Computed values

Compound, Case, Theory, Remark, Result
gaseous BH(NEt2), name: (diethylamido)hydridoboron, ωB97M-V//ωB97X-D3(BJ), not checked against measurements, vertical ionization energy 7.24 eV; adiabatic ionization energy 5.92 eV
gaseous SnI, name: tin monoiodide, r²SCAN-D4//ωB97X-D3(BJ), not checked against measurements, vertical ionization energy 7.06 eV; adiabatic ionization energy 7.06 eV; adiabatic electron affinity 1.58 eV
gaseous CFClBr2, name: dibromochlorofluoromethane, PBE0-D3(BJ)//ωB97X-D3(BJ), -, vertical ionization energy 10.44 eV
gaseous furan, -, ωB97M-V//ωB97X-D3(BJ), -, vertical ionization energy 8.93 eV; adiabatic ionization energy 8.70 eV
gaseous ReO(NH2), name: amidooxorhenium, CCSD(T)//ωB97X-D3(BJ), not checked against measurements, vertical ionization energy 7.92 eV; adiabatic ionization energy 7.93 eV; vertical electron affinity 1.22 eV
gaseous BH2Br, name: bromoborane, CCSD(T)//ωB97X-D3(BJ), -, vertical ionization energy 10.90 eV; adiabatic ionization energy 10.82 eV
gaseous NH2I, name: iodoamine, ωB97M-V//ωB97X-D3(BJ), -, vertical ionization energy 9.31 eV
gaseous BCl(NMe2), name: chloro(dimethylamido)boron, r²SCAN-D4//ωB97X-D3(BJ), not checked against measurements, vertical ionization energy 7.99 eV; adiabatic ionization energy 6.55 eV; vertical electron affinity -0.09 eV; adiabatic electron affinity 0.34 eV; anion vertical detachment energy 0.88 eV
gaseous PbH3, name: lead trihydride, B2GP-PLYP-D3(BJ)//ωB97X-D3(BJ), not checked against measurements, vertical ionization energy 8.32 eV; adiabatic ionization energy 7.42 eV; vertical electron affinity 1.56 eV; adiabatic electron affinity 2.17 eV; anion vertical detachment energy 2.64 eV
gaseous RuFCl, name: chlorofluororuthenium, ωB97M-V//ωB97X-D3(BJ), not checked against measurements, vertical ionization energy 10.58 eV; adiabatic ionization energy 10.10 eV; vertical electron affinity 2.26 eV; adiabatic electron affinity 2.36 eV; anion vertical detachment energy 2.44 eV
gaseous PdF3, name: palladium trifluoride, ωB97M-V//ωB97X-D3(BJ), not checked against measurements; the double hybrid and the other functionals disagree, vertical ionization energy 12.78 eV
gaseous AlMe2(NMe2), name: (dimethylamido)dimethylaluminium, r²SCAN-D4//ωB97X-D3(BJ), this method's mean absolute error is over its lab check's limit, vertical ionization energy 7.94 eV
gaseous AlClBr2, name: dibromochloroaluminium, r²SCAN-D4//ωB97X-D3(BJ), this method's mean absolute error is over its lab check's limit, vertical ionization energy 10.43 eV
gaseous PCl2(NEt2), name: dichloro(diethylamino)phosphine, r²SCAN-D4//ωB97X-D3(BJ), not checked against measurements, vertical ionization energy 8.75 eV; adiabatic electron affinity 0.98 eV; anion vertical detachment energy 2.97 eV
gaseous SbH2Me, name: dihydrido(methyl)antimony, PBE0-D3(BJ)//ωB97X-D3(BJ), not checked against measurements, vertical ionization energy 9.17 eV; adiabatic ionization energy 8.65 eV
gaseous Sb(OEt)2, name: diethoxoantimony, CCSD(T)//ωB97X-D3(BJ), not checked against measurements, vertical ionization energy 7.32 eV; adiabatic ionization energy 6.77 eV; vertical electron affinity 0.91 eV; adiabatic electron affinity 1.29 eV; anion vertical detachment energy 1.40 eV
gaseous Pd(hfac)2, name: bis(hexafluoroacetylacetonato)palladium, PBE0-D3(BJ)//ωB97X-D3(BJ), not checked against measurements, vertical ionization energy 9.34 eV; adiabatic ionization energy 9.28 eV; adiabatic electron affinity 2.66 eV; anion vertical detachment energy 3.85 eV
gaseous TiCl2(NH3), name: amminedichlorotitanium, CCSD(T)//ωB97X-D3(BJ), not checked against measurements, vertical ionization energy 7.13 eV; adiabatic ionization energy 6.76 eV; vertical electron affinity 0.40 eV
gaseous MgFCl, name: chlorofluoromagnesium, r²SCAN-D4//ωB97X-D3(BJ), this method's mean absolute error is over its lab check's limit, vertical ionization energy 11.45 eV
gaseous Rh(MeCp)(C4H6), name: (butadiene)(methylcyclopentadienyl)rhodium, PBE0-D3(BJ)//ωB97X-D3(BJ), not checked against measurements, vertical ionization energy 7.08 eV; adiabatic ionization energy 6.60 eV
gaseous Hf(NMe2)(OH)2, name: (dimethylamido)dihydroxohafnium, B2GP-PLYP-D3(BJ)//ωB97X-D3(BJ), not checked against measurements, vertical ionization energy 6.10 eV; adiabatic ionization energy 5.93 eV; vertical electron affinity 0.28 eV; adiabatic electron affinity 0.37 eV; anion vertical detachment energy 0.82 eV
gaseous GaH2(NHMe), name: dihydrido(methylamido)gallium, ωB97M-V//ωB97X-D3(BJ), -, vertical ionization energy 8.89 eV
gaseous As(NCO)3, name: tris(isocyanato)arsine, B2GP-PLYP-D3(BJ)//ωB97X-D3(BJ), not checked against measurements, vertical ionization energy 10.53 eV; adiabatic ionization energy 9.90 eV; adiabatic electron affinity 1.67 eV; anion vertical detachment energy 3.83 eV
gaseous SnMeI2, name: diiodo(methyl)tin, r²SCAN-D4//ωB97X-D3(BJ), not checked against measurements, vertical ionization energy 7.90 eV; adiabatic ionization energy 7.33 eV; adiabatic electron affinity 3.10 eV
gaseous CClBr3, name: tribromochloromethane, PBE0-D3(BJ)//ωB97X-D3(BJ), -, vertical ionization energy 10.03 eV
gaseous MnCl(CO)4, name: tetracarbonylchloromanganese, r²SCAN-D4//ωB97X-D3(BJ), not checked against measurements; the double hybrid and the other functionals disagree, vertical ionization energy 9.00 eV
gaseous GeEtCl, name: chloro(ethyl)germanium, CCSD(T)//ωB97X-D3(BJ), not checked against measurements, vertical ionization energy 8.94 eV; adiabatic ionization energy 8.56 eV; vertical electron affinity 0.88 eV; adiabatic electron affinity 1.07 eV; anion vertical detachment energy 1.23 eV
gaseous WOI2, name: diiodooxotungsten, B2GP-PLYP-D3(BJ)//ωB97X-D3(BJ), not checked against measurements, vertical ionization energy 8.03 eV; adiabatic ionization energy 7.97 eV; adiabatic electron affinity 2.06 eV
gaseous HfCp2(NH2)2, name: diamidobis(cyclopentadienyl)hafnium, ωB97M-V//ωB97X-D3(BJ), not checked against measurements, vertical ionization energy 7.59 eV; adiabatic ionization energy 7.27 eV
gaseous ZrCl2(OtBu), name: (tert-butoxo)dichlorozirconium, PBE0-D3(BJ)//ωB97X-D3(BJ), not checked against measurements, vertical ionization energy 7.17 eV; adiabatic ionization energy 6.89 eV; vertical electron affinity 0.71 eV; adiabatic electron affinity 0.78 eV; anion vertical detachment energy 0.85 eV
gaseous SiOClBr, name: bromochlorooxosilicon, CCSD(T)//ωB97X-D3(BJ), -, vertical ionization energy 11.16 eV; adiabatic ionization energy 10.60 eV
gaseous SiH3(OH), name: silanol, r²SCAN-D4//ωB97X-D3(BJ), not checked against measurements, vertical ionization energy 11.07 eV; adiabatic ionization energy 10.59 eV